Simulation summary

Crystal & Symmetry & Functional & Calculated density [g/cm^3] & Mean NN distance [angstrom] & a [angstrom] & c [angstrom] & Average distance between Rb and its 2 nearest neighbours [angstrom] & Average distance between Cs and its 2 nearest neighbours [angstrom] \\
\hline
Cs5RbO2Br2 & I4/mmm & PBE & 3.929 & 3.134 & 8.338 & 11.45 & 2.802 & 2.944 \\